When a vacancy on the S sublattice (VS) in cubic ZnS (M_tot = 1 μ_B at q = +1, M_tot = 0 μ_B at q = 0) is calculated with r2SCAN meta-GGA (remark: one charge is never the lowest (negative U); this method missed its lab check), the (+/0) donor level above the valence band is 0.77 eV and the donor ionization energy (+/0) is 1.94 eV. We ran r2SCAN meta-GGA on a vacancy–C defect pair (VAl–CN) in AlN (total magnetic moment 0 μB for q = 0 and 1 μB for q = -1, metastable configuration at q = -1) (remark: it has rearranged away from the named sites; one charge is never the lowest (negative U); the same atoms are lower as another defect; this method missed its lab check) and found that its acceptor ionization energy (0/-) is 3.44 eV and its (0/-) acceptor level below the conduction band is 1.47 eV. When Mg on Si's site next to P on C's site in 4H-SiC (space group P63mc) (in its lowest form at each charge) is calculated with DD-r2SCAN (remark: the spin is unsure; not checked against measurements), the (+/0) donor level above the valence band is 0.66 eV, the pressure coefficient of the (+1/0) transition level relative to the valence band maximum is 3 meV/GPa and the rate of change with pressure of E_C − E_T for the (+1/0) level is 0 meV/GPa. We ran HSE06 hybrid DFT on Sr substituting for Ga (SrGa) in monoclinic Ga2O3 (Ga site in a shell of 6 O, mean radius 2.00 Å, charge states +1 and 0 with net moments of 2 μB and 1 μB respectively, the 0 state being metastable) (remark: the same atoms are lower as another defect) and found that its (+/0) donor level above the valence band is 0.64 eV and its donor ionization energy (+/0) is 3.56 eV. We ran r2SCAN meta-GGA on a Mo interstitial (Mo_i) in α-Al2O3 (M_tot = 1 μ_B at q = +1, M_tot = 0 μ_B at q = 0) (remark: this method missed its lab check) and found that its (+/0) donor level above the valence band is 5.23 eV and its donor ionization energy (+/0) is 1.92 eV. We ran HSE06 hybrid DFT on Zn at a substitutional site (ZnC) in diamond (C) (M_tot = 3 μ_B at q = +1, M_tot = 2 μ_B at q = 0) (remark: the spin is unsure) and found that its (+/0) donor level above the valence band is 0.96 eV and its donor ionization energy (+/0) is 4.33 eV. When an O interstitial (O_i) in rhombohedral Bi2Se3 is calculated with HSE06 hybrid DFT (remark: a lower state may be missing; spin-orbit coupling matters here, and is left out; a charge may not be stable; this method missed its lab check), the (0/2-) transition level above the valence band is 0.57 eV and the (0/2-) transition level below the conduction band is 0.27 eV. When Pt substituting for Zn (PtZn) in MgZnO2 (space group Pmc21) (atomically ordered alloy) is calculated with G0W0 from r2SCAN + r2SCAN relaxation energies (remark: spin-orbit coupling matters here, and is left out; less sure for a partly filled d or f shell; a charge may not be stable; the host's gap may be too narrow; not converged with the cell's size; not checked against measurements), the (-/2-) double acceptor level above the valence band is 4.26 eV. We ran DD-r2SCAN on a vacancy–Ga defect pair (VO–GaHf) in HfZrO4 (space group Pc) (2Hf+1Zr-coordinated O site (mean 2.11 Å), net spin polarization 0 μB in the -1 charge state and 1 μB in the -2 charge state) and found that its (-/2-) double acceptor level above the valence band is 5.50 eV and its (-/2-) double acceptor level below the conduction band is 0.83 eV. When S substituting for As (SAs) in Al2SbAs (space group P-4m2) (atomically ordered alloy) is calculated with HSE06 + a hydrogenic model with r2SCAN's band mass (remark: spin-orbit coupling matters here, and is left out; this method missed its lab check), the (+/0) donor level above the valence band is 1.32 eV and the donor ionization energy (+/0) is 0.02 eV. We ran HISS on a Ta–Ba defect pair (TaHf–BaHf) in m-HfO2 (M_tot = 1 μ_B at q = +2, M_tot = 0 μ_B at q = +1) (remark: the host itself traps this carrier about as well; this method missed its lab check) and found that its (2+/+) double donor level above the valence band is 1.01 eV and its (2+/+) double donor level below the conduction band is 5.56 eV. When B substituting for Mg (BMg) in MgZnSe2 (space group P-4m2) (atomically ordered alloy) is calculated with HSE06 + a hydrogenic model with r2SCAN's band mass (remark: the host's gap may be too narrow; this method missed its lab check), the (+/0) donor level above the valence band is 2.90 eV and the donor ionization energy (+/0) is 0.04 eV.